First-principles data

amorphous In-Ga-Zn oxide (In:Ga:Zn = 1:2:1), O atom (bonded to 2 In and 1 Ga; 1.69 Å from the defect) at interstitial H (charge +1; as a hydroxyl; nearest metals Zn at 2.4 Å, Ga at 2.4 Å, In at 2.4 Å, Ga at 2.8 Å and In at 2.8 Å) by LAK on r2SCAN geometries (remark: such values missed their lab check; a learned potential made the glass) -> quadrupole coupling C_Q of ¹⁷O 4.28 MHz
intermediate of the gas-phase oxidative addition Ru(dmbd)(CO)2 + H2 → RuH2(dmbd)(CO)2, singlet, with both the old and the new bonds; dmbd: 2,3-dimethylbutadiene by ωB97X-D3(BJ) -> H-H distance (bond that the reaction breaks) 0.88 Å, H-H Mayer bond order (bond that the reaction breaks) 0.61, Ru-H distance (shorter bond that the reaction forms) 1.75 Å, Ru-H Mayer bond order (shorter bond that the reaction forms) 0.35, Ru-H distance (longer bond that the reaction forms) 1.76 Å, Ru-H Mayer bond order (longer bond that the reaction forms) 0.35
SrZn₂Ge₂ [I4/mmm], cell and coordinates from the r²SCAN meta-GGA by LAK + Boltzmann transport with a constant mean free path (remark: not checked against measurements) -> transverse orbital magnetoresistance Δρ/ρ (averaged over three axes, with field times mean free path at 100 T nm) 4.3 %, transverse orbital magnetoresistance Δρ/ρ (averaged over three axes, with field times mean free path at 1000 T nm) 98 %, longitudinal orbital magnetoresistance Δρ/ρ (averaged over three axes, with field times mean free path at 100 T nm) 2.0 %, longitudinal orbital magnetoresistance Δρ/ρ (averaged over three axes, with field times mean free path at 1000 T nm) 23 %
diamond cubic Si [Fd-3m], Zn on Si's site next to interstitial Fe, charge -1, spin 3/2, about C3v symmetry, nucleus: Si with 4 Si at 2.34 to 2.36 Å, 4.8 Å from the atom with the most spin, mean of 3 alike by HSE -> net spin on the atom (in its Voronoi cell) 0.004 electrons, net s spin on the atom (in its PAW sphere) -0.001 electrons, net p spin on the atom (in its PAW sphere) 0.002 electrons
SiMe3F adsorbed on bare anatase TiO2(101), intact molecule, surface coverage 0.86 nm^-2 by HSE06-D3//r2SCAN+rVV10 (remark: not checked against measurements; at best metastable, as a reacted form is lower in r2SCAN+rVV10) -> adsorption energy (negative if bound) -1.00 eV
low-density amorphous InGaZnO₄ (5.53 g/cm³), 11 O atoms (those within 4 Å of the defect) at an O vacancy (charge +2; the missing O was bonded to 2 In and 1 Ga; nearest metals In at 2.4 Å, In at 2.5 Å, Ga at 2.9 Å, Ga at 3.0 Å and Zn at 3.1 Å) by r²SCAN (remark: not checked against measurements; a learned potential made the glass; without the cell's charged background, about 0.2 eV higher per unit of positive charge) -> mean initial-state O 1s binding-energy shift (relative to the same atoms without the defect) 0.20 eV
vacant O site with NH introduced, near the interface of amorphous HfO₂ on amorphous In₂O₃, within non-crystalline HfO₂, 0.0 Å from interface no. 1 by TASK (remark: one site in one model; the glass itself may hold the carrier; the passivant doesn't stay bonded at the defect; includes a wider rearrangement of the stack; its depth differs with its charge; the same calculation in HSE06 missed its lab check) -> transition level above valence band of amorphous In2O3 (+4/+3) 0.80 eV, transition level above valence band of amorphous In2O3 (+3/0) 0.84 eV
C₂H₂ adsorbed on the Si/Ti-terminated Ti₅Si₃(0001) surface by RPBE//rev-vdW-DF2 (remark: the same calculation in rev-vdW-DF2 missed its lab check on binding energies; its magnetic state may differ from rev-vdW-DF2's; the program warned about an electronic state) -> harmonic free energy of adsorption at 10 Pa (200 °C) -2.23 eV, harmonic free energy of adsorption at 10 Pa (300 °C) -1.97 eV, harmonic free energy of adsorption at 10 Pa (400 °C) -1.71 eV
reactant complex of the gas-phase reaction MoOF4 + cyclo[NHSiH2NHSiH2] → MoO(cyclo[NSiH2NHSiH2])F3 + HF, singlet; second reactant: a molecular model of a silazane ring of two Si; surface modeled: silicon nitride by ωB97M-V//ωB97X-D3(BJ) (remark: not checked against measurements; a structure keeps a stray imaginary mode) -> enthalpy at 298 K relative to the separated reactants -79.1 kJ/mol
F-terminated m-HfO₂(-111) (18.3 F nm⁻²), ligand transfer F* + SiCl4 → Cl* + SiFCl3, which hands Cl to a top Hf atom (originally bonded to 5 F and 3 O), periodic surface cell, 1.31 nm² in area by r2SCAN+rVV10 (remark: the starting site has a lower form; the surface is metastable, as it has a lower form) -> Cl-Hf distance at the transition state (a bond that the reaction forms) 2.70 Å, Si-F distance at the transition state (a bond that the reaction forms) 1.76 Å, Si-Cl distance at the transition state (a bond that the reaction breaks) 2.38 Å, F-Hf distance at the transition state (a bond that the reaction breaks) 2.15 Å, lower bound on the transition state's imaginary frequency 46 cm-1
(001) face of bare monoclinic WO₃, ordered monolayer of the sulfonic acid C8H18O3S (R-SO3H → RSO3* + H*, R = octyl, H* on a surface anion), 2-molecule cell, 3.69 molecules/nm² by optB88-vdW on rev-vdW-DF2 geometries (remark: not checked against measurements) -> reaction energy per molecule (from the uncoated surface and the gas, negative if favourable) -2.26 eV
gaseous Zn(OiPr)2, name: diisopropoxozinc by r2SCAN-D4//ωB97X-D3(BJ) (remark: not checked against measurements) -> vertical ionization energy 8.70 eV, adiabatic ionization energy 8.48 eV, adiabatic electron affinity 0.51 eV, anion vertical detachment energy 1.86 eV
reaction Ir(EtCp)* + H* → Ir* + EtCpH* on Ir(211), EtCpH: 1-ethylcyclopentadiene by harmonic transition-state theory on optB88-vdW//rev-vdW-DF2 (remark: the same calculation in rev-vdW-DF2 missed its lab check on barriers; the saddle is only one stage's, and another may be higher; DFT didn't follow the whole path) -> log10 of the forward rate constant in s⁻¹ (200 °C, per site at unit coverages) -1.8, log10 of the forward rate constant in s⁻¹ (300 °C, per site at unit coverages) 1.0, log10 of the forward rate constant in s⁻¹ (400 °C, per site at unit coverages) 2.9, log10 of the backward rate constant in s⁻¹ (300 °C, per site at unit coverages) 4.5
gas-phase ion-pair formation e⁻ + AlMe2(tBu) → AlMe(tBu)⁺ + CH3⁻ + e⁻ by CCSD(T)//ωB97X-D3(BJ) (remark: not checked against measurements) -> thermochemical threshold energy at 0 K 9.49 eV
amorphous 3:1:1 indium-gallium-zinc oxide, O atom (neighbours In at 2.12 Å (which has 6 O), In at 2.19 Å (5 O), In at 2.20 Å (6 O), In at 2.25 Å (6 O)), defect-free, melt-quenched sample 3, broadened by 1 eV, energy scale aligned to the experimental peak of ZnO by r2SCAN with half a core hole (remark: not checked against measurements; a learned potential made the glass) -> peak cross-section of the O K-edge absorption (1st of 2 peaks) 1.26 Mb, peak cross-section of the O K-edge absorption (2nd of 2 peaks) 1.11 Mb
gaseous AlCl2(NH3)⁻, singlet, in loosely held pieces, anion of: amminedichloroaluminium by ωB97X-D3(BJ) -> shortest Al-Cl distance 2.280 Å, Al-N distance 4.607 Å
Si₂Ge≡Si• defect at a HfO₂/SiO₂ dielectric on Si₀.₅Ge₀.₅(001) pseudomorphic to Si, 0.6 Å into the Si0.5Ge0.5 from interface 4, the lower (001) face of Si0.5Ge0.5 against SiO2, total charge 0, reaction: Si• + H2 → Si-H + H by r²SCAN (remark: one path at one site in one model; the released atom ends up bonded, not free; the products have a lower arrangement; the same calculation in HSE06 missed its lab check) -> energy of the final state relative to the neutral dangling bond alone and H2 in the gas 0.50 eV
SrPtAs [P6₃/mmc], cell and coordinates from the r²SCAN meta-GGA by GGA-PBEsol -> mean Fermi velocity 6.54 ×10⁵ m/s
wurtzite ZnO [P63mc], Ag on Zn's site, net spin 2 μB at charge +1 and 1 μB at charge 0 by HSE -> transition level above valence band (+1/0) 0.28 eV, transition level below conduction band (+1/0) 2.26 eV
dissociation of SiCl₂N(C(CH₃)(NCH(CH₃)₂))(CH(CH₃)₂)* into SiClN(C(CH₃)(NCH(CH₃)₂))(CH(CH₃)₂)* and Cl* on Co/Si-terminated CoSi(100) by rev-vdW-DF2 -> Si-Cl distance in the transition state (breaking bond) 3.53 Å, magnitude of the transition state's imaginary frequency (rigid slab) 41 cm-1, net Bader charge on the adsorbate in the transition state -0.48 e, zero-point correction to the forward barrier -0.02 eV
NH₃-promoted Si–N hydrolysis of the silicon nitride model cluster SiF₃-NHSiH₃ in water, 3 additional explicit H₂O, etchant at 1 mol L⁻¹, associative reaction path by ωB97M-V/C-PCM//B3LYP-D4 (remark: this method missed its lab check) -> Gibbs energy of the reactant complex relative to the separated reactants (25 °C) 30.3 kJ/mol, Gibbs energy of the first intermediate relative to the separated reactants (adduct, 25 °C) 12.6 kJ/mol, Gibbs energy of the second intermediate relative to the separated reactants (adduct, 25 °C) -30.5 kJ/mol, Gibbs energy of the third transition state relative to the separated reactants (H transfer, 25 °C) -1.0 kJ/mol, Gibbs energy of the third intermediate relative to the separated reactants (adduct, 25 °C) -9.5 kJ/mol, Gibbs energy of the fourth intermediate relative to the separated reactants (adduct, 25 °C) -0.5 kJ/mol
carbon [Fd-3m], cadmium at a substitutional site (Cd_{C}), charge -2, defect conc. 1E20 cm-3, w/o free-carrier scattering by PBEsol (partly with r2SCAN force constants) + T-matrix and Boltzmann transport (remark: the same calculation in r2SCAN missed its lab check on dopants that give free carriers; from a small supercell, whose images affect the defect strongly) -> lattice thermal conductivity at 200 K 640 W/(m K), lattice thermal conductivity at 400 K 432 W/(m K), lattice thermal conductivity at 600 K 387 W/(m K)
BaCd [Pm-3m], cell and coordinates from the r²SCAN meta-GGA by PBEsol + Boltzmann transport with a constant mean free path (remark: not checked against measurements) -> transverse orbital magnetoresistance Δρ/ρ (averaged over three axes, with field times mean free path at 100 T nm) 0.41 %, transverse orbital magnetoresistance Δρ/ρ (averaged over three axes, with field times mean free path at 1000 T nm) 25 %, longitudinal orbital magnetoresistance Δρ/ρ (averaged over three axes, with field times mean free path at 100 T nm) 0.061 %, longitudinal orbital magnetoresistance Δρ/ρ (averaged over three axes, with field times mean free path at 1000 T nm) 2.5 %
sulfur diffusion along the Σ5 (210)[001] symmetric tilt grain boundary in fcc copper by r²SCAN (remark: this method missed its lab check) -> migration barrier of the pair of substitutional S and a vacancy on Cu sites (along [001]) 0.48 eV, migration barrier of the pair of substitutional S and a vacancy on Cu sites (along [1-20]) 0.94 eV, migration barrier of the S interstitial or interstitialcy (along [001]) 0.47 eV, migration barrier of the S interstitial or interstitialcy (along [1-20]) 0.91 eV
surface reaction MoHOF₃(ads) + H(ads) → MoOF₃(ads) + H₂(ads) on Mo(110) by harmonic transition-state theory on optB88-vdW//rev-vdW-DF2 (remark: the same calculation in rev-vdW-DF2 missed its lab check on barriers; only an estimate, as no saddle converged) -> log10 of the forward rate constant in s⁻¹ (200 °C, per site at unit coverages) 4.6, log10 of the forward rate constant in s⁻¹ (300 °C, per site at unit coverages) 6.2, log10 of the forward rate constant in s⁻¹ (400 °C, per site at unit coverages) 7.4, log10 of the backward rate constant in s⁻¹ (300 °C, per site at unit coverages) 8.0
heavily doped InGaZnO₄ (R3m) in which 3.1×10²¹ antimony atoms per cm³ replace 25% of the zinc atoms, Ga/Zn layer-ordered crystal, periodic neutral dopants on C_s sites, pristine r2SCAN cell, no SOC by r²SCAN (remark: not checked against measurements; its carriers are neither clearly free nor bound; the valence band edge is ill-defined) -> shift on doping of the lowest level into which the valence band edge splits -0.980 eV, spectral weight of the lowest level into which the valence band edge splits 7 %, shift on doping of the second-lowest level into which the valence band edge splits -0.769 eV, spectral weight of the second-lowest level into which the valence band edge splits 12 %, shift on doping of the third-lowest level into which the valence band edge splits -0.430 eV, spectral weight of the third-lowest level into which the valence band edge splits 43 %
Co [P63/mmc], V on Co's site at the basal ⟨a⟩ edge dislocation, Burgers vector 1/3⟨11-20⟩, line along ⟨1-100⟩, glide plane (0001), one defect per 8.7 Å of line by RPBE -> distance from V to its nearest atom (at the core) 2.48 Å, Löwdin charge of V (at the core) 0.18 e, Hirshfeld moment of V (at the core) 1.44 μB, distance of its best site from the core's centre 4.3 Å, excess Voronoi volume of its best site in the clean core 6.7 %
CH₃C(CH₃)NH adsorbed on the N-terminated (10-11) surface of ε-TaN by optB88-vdW//rev-vdW-DF2 (remark: the same calculation in rev-vdW-DF2 missed its lab check) -> adsorption energy (negative if bound) -3.00 eV, formation energy (against CH4(g), NH3(g) and H2(g)) 0.08 eV
indium zinc oxide (amorphous, 1 In per 1 Zn), O atom (bonded to 1 In and 3 Zn; 2.95 Å from the defect) at an O vacancy (charge 0; the missing O was bonded to 1 In and 3 Zn; nearest metals In at 1.7 Å, Zn at 1.7 Å, Zn at 1.7 Å, Zn at 2.6 Å and Zn at 3.3 Å) by r²SCAN (remark: not checked against measurements; a learned potential made the glass; with the core hole its sign may differ) -> initial-state O 1s binding-energy shift (relative to its element's mean in the defect-free film) -0.37 eV, initial-state O 1s binding-energy shift (relative to the same atom without the defect) 0.05 eV
ligand dissociation step Al(C₂H₅)₂(acac)(ad) → Al(C₂H₅)₂(ad) + acac(ad) on the Al/Ni-terminated (110) face of NiAl, acac: acetylacetonate by RPBE//rev-vdW-DF2 (remark: this method puts whole depositions too far uphill) -> reaction energy (each species adsorbed separately) -0.50 eV
Rh₂Zn₁₁ [I-43m] by r2SCAN+rVV10//rev-vdW-DF2 (remark: not checked against measurements) -> harmonic free energy of formation at 200 °C -0.261 eV/atom, harmonic free energy of formation at 300 °C -0.258 eV/atom, harmonic free energy of formation at 400 °C -0.256 eV/atom
unsupported 6-cation-layer Hf₀.₅Zr₀.₅O₂ (110) slab cleaved from the tetragonal P42/nmc phase, hkl relative to a 3.6 Å × 3.6 Å × 5.2 Å cell, alternating Hf and Zr cation planes, each surface covered with 2 HF per 26 Å² cell by HSE06 on r2SCAN+rVV10 geometries (remark: not checked against measurements; it may have no barrier to the lower form; sensitive to the arrangement of H; only metastable; the k-mesh can miss a band edge) -> electron affinity (from the bulk band edge, mean of both faces) 2.36 eV